DFT results

We ran rVV10 on trigonal Ni2Fe7 in P-3m1 (biaxial ε∥ = +2.4%, (0001) plane) and found that its net moment is 2.18 μB per atom.